Formula & Symmetry & Case & Theory & Remark & Result \\
\hline
orthorhombic W2IrRu & Cmmm, no. 65 & - & BLYP & - & ΔE_f -0.13 eV atom⁻¹ \\
tetragonal La2InTe & P4/mmm, no. 123 & - & HISS & - & second-order elastic constant C44 15.76 GPa \\
stannite-type Ag2ZnGeS4 & - & - & PET-OMAD-S (machine-learned potential) & - & average volume per atom 20.9 A^3/atom \\
alpha-anhydrous cadmium sulfate & - & - & HSE06 & - & computed direct band gap 5.526 eV \\
tetragonal Ta2CuAl5 & P4/mmm, no. 123 & with the lattice vectors of Mo2CuAl5 & LDA & - & DOS within ~0.2 eV of E_F 0.539 states/eV per atom \\
tetragonal Mg2Hf2Ti & I4/mmm, no. 139 & - & MACE-MPA-0 (machine-learned potential) & - & ΔE_f 0.01 eV atom⁻¹ \\
tetragonal LaCoAl5 & P4/mmm, no. 123 & - & PBEsol & - & lowest optical-branch frequency at the BZ center (negative for an imaginary mode) 141.6 cm^-1; basal-plane ρ_e-ph at 300 K 9.409 μΩ cm; ρ_c (phonon-limited, 300 K) 34.05 μΩ cm; λ_ep 0.220; electronic mean free path at T = 300 K 14.56 nm \\
CoNiZn2 & P4/mmm & - & SevenNet-0 (machine-learned potential) & doubtful: it relaxed to a cell whose proportions differ from the given one's by over 8%; without LO-TO splitting & highest Γ-point phonon frequency 249 cm^-1 \\
open-framework elemental silicon (Si24) & Cmcm, no. 63 & under +1.12% shear between [010] and [001] & SevenNet-0 (machine-learned potential) & - & lowest optical-branch frequency at the BZ center (negative for an imaginary mode) 53.08 cm^-1 \\
rhombohedral YZnPO & R-3m, no. 166 & under +2.25% shear between [1-100] and [11-20] & HISS & - & lowest optical-branch frequency at the BZ center (negative for an imaginary mode) 93.19 cm^-1 \\
orthorhombic Rh2Sn3Pb & Fmm2, no. 42 & under an applied pressure of 3 GPa & PBEsol & - & DOS within ~0.2 eV of E_F 0.396 states/eV per atom \\
monoclinic AuSbO2 & P21/m, no. 11 & - & PBEsol & - & mean bond length between the Sb site and its 6 nearest neighbours 2.371 angstrom \\